{"formula": "Al3VO6", "sg": "P1", "xc": "r2SCAN+U", "bulk elastic modulus [GPa]": 244}
{"formula": "V12WN3", "sg": "P-1", "xc": "r²SCAN", "bulk elastic modulus [GPa]": 236}
{"formula": "Co9Ti3Si16B2O50", "sg": "P-1", "xc": "r2SCAN+U+rVV10", "bulk elastic modulus [GPa]": 83}
{"formula": "rhenium monosilicide", "sg": "P213", "xc": "r²SCAN", "bulk elastic modulus [GPa]": 266}
{"formula": "Ca4Hf3TiO12", "sg": "R-3", "xc": "r²SCAN", "bulk elastic modulus [GPa]": 142}
{"formula": "TlDySe2", "sg": "R-3m", "xc": "r2SCAN+rVV10", "bulk elastic modulus [GPa]": 47}
{"formula": "Sr4Ta2O9", "sg": "P-3c1", "xc": "r²SCAN", "bulk elastic modulus [GPa]": 107}
{"formula": "zinc(II) iodide", "sg": "P1", "xc": "r2SCAN+rVV10", "bulk elastic modulus [GPa]": 16}